Simulation summary

With PBEsol on HSE06 geometries, we obtain for a defect pair of an Ag atom occupying a Zn lattice site and a Zn vacancy in OZn (charge +1, spin 1, about C1 symmetry) (remark: the ground state is unsure) a N↑ − N↓ summed over all Ag atoms of 0.00 electrons, a N↑ − N↓ summed over all O atoms of 1.72 electrons and a N↑ − N↓ summed over all Zn atoms of 0.28 electrons.
With r²SCAN on HSE06 geometries, we obtain for an Ag atom occupying a Hf lattice site in monoclinic HfO2 (space group P2_1/c) (charge -2, spin 1/2, about C1 symmetry) a N↑ − N↓ summed over all Ag atoms of 0.49 electrons, a N↑ − N↓ summed over all Hf atoms of 0.01 electrons and a N↑ − N↓ summed over all O atoms of 0.50 electrons.
With HSE, we obtain for an Ag atom occupying a Mg lattice site in MgO (charge +1, spin 1, about Oh symmetry) a N↑ − N↓ summed over all Ag atoms of 0.78 electrons, a N↑ − N↓ summed over all Mg atoms of 0.01 electrons and a N↑ − N↓ summed over all O atoms of 1.21 electrons.